{"compound": "GaInO3", "space_group": "Cm", "method": "LAK", "calculated min. direct gap [eV]": 2.164, "experimental value": "GaInO3 (β-Ga2O3 type, C2/m): band gap = 3.3 eV (approximate)"}